DFT results

Within LDA, wurtzite-type AlN with magnesium substituted on 8.33% and zirconium on 8.33% of the cation sites ((0001) film at -3% biaxial strain, one quasi-random Al40Mg4Zr4N48 cell) (remark: not checked against measurements) is found to have an a-axis lattice constant of 3.063 angstrom and a cell length c of 5.080 angstrom.